DFT results

epsilon-VO(PO4) (Cc)
functional: r2SCAN
mass density: 3.29 g/cc
E_hull (compound itself excluded from the hull): -72 meV atom⁻¹
cohesive energy E_c: 5.59 eV per atom

Pr2Tb3Si4 (P2_1/c)
functional: r2SCAN
mass density: 6.52 g/cc
E_hull (compound itself excluded from the hull): -25 meV atom⁻¹
N(E_F): 0.67 per eV per atom

YPd5Sb (P4/mmm)
functional: r2SCAN
mass density: 9.74 g/cc
E_hull (compound itself excluded from the hull): 6 meV atom⁻¹
cohesive energy E_c: 4.58 eV per atom
N(E_F): 0.23 per eV per atom

TiZn2Al (P4/mmm)
functional: r2SCAN
mass density: 5.79 g/cc
E_hull (compound itself excluded from the hull): -13 meV atom⁻¹
cohesive energy E_c: 3.16 eV per atom
N(E_F): 0.35 per eV per atom

In8Tc(PF6)7F6 (P1)
functional: r2SCAN
mass density: 3.66 g/cc
E_hull (compound itself excluded from the hull): 105 meV atom⁻¹
cohesive energy E_c: 4.01 eV per atom

MgRh3In3 (R-3m)
functional: r²SCAN+rVV10
mass density: 9.02 g/cc
E_hull (compound itself excluded from the hull): 23 meV atom⁻¹
cohesive energy E_c: 4.41 eV per atom
N(E_F): 0.41 per eV per atom

Ba2CrMoO6 (Fm-3m)
functional: r2SCAN
mass density: 6.75 g/cc
E_hull (compound itself excluded from the hull): 12 meV atom⁻¹
cohesive energy E_c: 5.76 eV per atom
N(E_F): 0.23 per eV per atom

AgSi15B8P8 (C2)
functional: r2SCAN
mass density: 2.91 g/cc
E_hull (compound itself excluded from the hull): 127 meV atom⁻¹
cohesive energy E_c: 4.78 eV per atom
N(E_F): 0.09 per eV per atom

Zr4BN3 (R-3m)
functional: r²SCAN+rVV10
mass density: 6.86 g/cc
E_hull (compound itself excluded from the hull): 89 meV atom⁻¹
cohesive energy E_c: 7.24 eV per atom
N(E_F): 0.25 per eV per atom

Co2Ni7 (P-31m)
functional: r2SCAN
mass density: 9.25 g/cc
E_hull (compound itself excluded from the hull): 13 meV atom⁻¹
cohesive energy E_c: 4.67 eV per atom
N(E_F): 0.97 per eV per atom

TaO2 (P21/c)
functional: r2SCAN
mass density: 10.11 g/cc
E_hull (compound itself excluded from the hull): 40 meV atom⁻¹
cohesive energy E_c: 7.40 eV per atom
measured: TaO2 (tetragonal, rutile-related): density 10.4 g/cm³

La2HfO5 (Pnma)
functional: r2SCAN
mass density: 6.79 g/cc
E_hull (compound itself excluded from the hull): 30 meV atom⁻¹
cohesive energy E_c: 7.32 eV per atom

Zr3NiGa3 (C2/m)
functional: r2SCAN
mass density: 7.22 g/cc
E_hull (compound itself excluded from the hull): 37 meV atom⁻¹
cohesive energy E_c: 4.99 eV per atom
N(E_F): 0.63 per eV per atom

CoTe2O5 (Pbcn)
functional: r²SCAN+U
mass density: 5.57 g/cc
E_hull (compound itself excluded from the hull): 25 meV atom⁻¹

Lu2MgTe4 (P2/m)
functional: r²SCAN+rVV10
mass density: 6.87 g/cc
E_hull (compound itself excluded from the hull): 38 meV atom⁻¹
cohesive energy E_c: 4.36 eV per atom

RbPrB12Cl (Imm2), no spin
functional: r2SCAN
mass density: 3.74 g/cc
N(E_F): 0.263 per eV per atom

Cu2CdGeTe2S2 (C2)
functional: r²SCAN+rVV10
mass density: 5.57 g/cc
E_hull (compound itself excluded from the hull): 39 meV atom⁻¹
cohesive energy E_c: 3.43 eV per atom

GaAsO4 (Cmmm)
functional: r2SCAN
mass density: 6.06 g/cc
E_hull (compound itself excluded from the hull): 34 meV atom⁻¹
cohesive energy E_c: 4.46 eV per atom
measured: GaAsO4 (hexagonal, P3121): density 4.2 g/cm³

La2Pd5Au12 (R-3m)
functional: r2SCAN
mass density: 14.59 g/cc
E_hull (compound itself excluded from the hull): 30 meV atom⁻¹
cohesive energy E_c: 4.06 eV per atom
N(E_F): 0.34 per eV per atom

Al15RhW8O48 (P312)
functional: HSE06
mass density: 6.80 g/cc
E_hull (compound itself excluded from the hull): 74 meV atom⁻¹

LaPtSi (P2_13)
functional: r2SCAN
mass density: 8.94 g/cc
E_hull (compound itself excluded from the hull): -59 meV atom⁻¹
cohesive energy E_c: 6.00 eV per atom
N(E_F): 0.46 per eV per atom

zinc-blende InP (F-43m)
functional: r2SCAN
mass density: 4.70 g/cc
cohesive energy E_c: 3.27 eV per atom
measured: density 4.79 g/cm³ (theoretical density), cohesive energy 3.36 eV per atom (atomisation enthalpy)

RuPt7 (Fm-3m)
functional: r2SCAN
mass density: 20.06 g/cc
E_hull (compound itself excluded from the hull): 35 meV atom⁻¹
cohesive energy E_c: 5.73 eV per atom
N(E_F): 1.49 per eV per atom

LiPdPb4 (I4/mcm)
functional: r²SCAN+rVV10
mass density: 10.71 g/cc
E_hull (compound itself excluded from the hull): 9 meV atom⁻¹
cohesive energy E_c: 3.29 eV per atom
N(E_F): 0.39 per eV per atom

Mg2Ge3O8 (P6_3mc)
functional: r²SCAN+rVV10
mass density: 4.95 g/cc
E_hull (compound itself excluded from the hull): 55 meV atom⁻¹
cohesive energy E_c: 5.21 eV per atom

Ni5S8 (F-43m)
functional: r2SCAN
mass density: 4.42 g/cc
E_hull (compound itself excluded from the hull): 60 meV atom⁻¹
cohesive energy E_c: 3.99 eV per atom
N(E_F): 0.40 per eV per atom

KCrO2 (P63/mmc)
functional: r²SCAN+rVV10
mass density: 4.34 g/cc
E_hull (compound itself excluded from the hull): -71 meV atom⁻¹
cohesive energy E_c: 4.80 eV per atom

Ti4C3N (I-43m), NM calculation
functional: r2SCAN
mass density: 5.03 g/cc
cohesive energy E_c: 7.05 eV per atom
N(E_F): 0.206 per eV per atom

GeAs4Te7 (P-3m1)
functional: vdW-DF3-opt2
mass density: 6.35 g/cc
E_hull (compound itself excluded from the hull): 0 meV atom⁻¹

CuMn2O5 (C2/c)
functional: r²SCAN+U+rVV10
mass density: 5.50 g/cc
E_hull (compound itself excluded from the hull): 83 meV atom⁻¹

Zn2GeTe4 (I-4)
functional: r²SCAN+rVV10
mass density: 5.72 g/cc
E_hull (compound itself excluded from the hull): 15 meV atom⁻¹
cohesive energy E_c: 2.80 eV per atom

NbFeAl (Cmcm)
functional: BEEF-vdW
mass density: 6.70 g/cc
E_hull (compound itself excluded from the hull): 39 meV atom⁻¹
N(E_F): 1.07 per eV per atom